First-principles data

Within DD-PBE0 on HSE06 geometries, the osmium interstitial (Osᵢ) in diamond cubic Si (charge: +1 e, spin state: S = 1/2, approximate point group: -42m (D2d)) (remark: sensitive to the k-mesh) is found to have a total spin population on the Os atoms of 0.37 electrons and a total spin population on the Si atoms of 0.63 electrons.